First-principles data

1. Nb (space group Im-3m), in shear on (110) along [1-10], other stresses relaxed: DFT-r2SCAN change in volume when sheared to 1.4% strain 0.0 %, change in volume when sheared to 3.5% strain 0.0 %
2. layer of N adatoms on the (0001) surface of Ti$_5$Si$_3$ with mixed Si-Ti termination, surface cell area 1.44 nm²: rev-vdW-DF2 (remark: the surface itself rearranges; may be far too high, as forms that rebuild the surface were set aside) work function of the adsorbate-covered surface at 16.7 per nm² 5.52 eV, mean Bader partial charge summed over each adsorbate, at 16.7 adsorbates per square nanometer -1.80 e
3. amorphous oxide with a metal composition of In:Ga:Zn = 3:2:1, O atom (bonded to 2 Ga and 1 Zn at 1.82 to 1.99 Å), quenched structure 8, no defects: DFT-r2SCAN (remark: such values missed their lab check; a learned potential made the glass) C_Q(¹⁷O) 5.29 MHz, asymmetry η$_Q$ of the quadrupole coupling tensor 0.47
4. a free-standing (100) film of 6 cation layers cut from antipolar orthorhombic (Pbca) Hf0.5Zr0.5O2, indexed on a 10.0 × 5.2 × 5.1 Å cell, Hf and Zr in alternate planes, with 2 × (O added as a peroxide) on each face per 27 Å² cell: r²SCAN+rVV10 (remark: not checked against measurements) Δd_1,2/d$_{bulk}$ (cation layers counted from the surface, average of both surfaces) 1.8 %, Δd_2,3/d$_{bulk}$ (cation layers counted from the surface, average of both surfaces) 0.0 %, Δd_3,4/d$_{bulk}$ (cation layers counted from the surface, average of both surfaces) 0.3 %
5. rock salt lead(II) sulfide, Mn interstitial defect: r²SCAN+rVV10 nearest-neighbour Mn–S distance, charge state +2 2.42 Å
6. amorphous Ga-Zn mixed oxide with a molar Ga-to-Zn ratio of 2:1, O atom (bonded to 3 Ga; 3.21 Å from the defect) at interstitial H (charge +1; as a hydroxyl; nearest metals Zn at 2.4 Å, Ga at 2.5 Å, Ga at 2.8 Å, Ga at 2.8 Å and Ga at 2.9 Å): LAK on r²SCAN geometries (remark: such values missed their lab check; a learned potential made the glass; includes a lasting rearrangement of the glass) C_Q(¹⁷O) 4.84 MHz
7. wurtzite beryllium oxide, F substituting for O neighboring F substituting for O, charge 0, atom: F with 3 Be at 1.55 to 1.97 Å, part of the defect: DFT-r2SCAN (remark: leaves out electrons in basins with no nucleus) ground-state partial charge on fluorine from Bader analysis -0.92 e
8. hafnon (hafnium silicate), missing Hf atom neighboring antisite Si on the Hf sublattice, charge -4, C2 symmetry, local vibrational mode: the 3rd highest of 3 found about its light atoms, in a phonon gap: HSE06 at r²SCAN's lattice (remark: its lab check passed, but had no case like this) harmonic vibrational frequency 747 cm⁻¹